Within DFT-LDA, O$_3$PbZr (Cm) is found to have a mean electronic relative permittivity of 6.115 and a long-wavelength refractive index (mean over directions) of 2.473. Experiment gives O3PbZr (Pbam) an electronic permittivity of 4.8 and a refractive index of 2.18 (at 589 nm, middle principal value).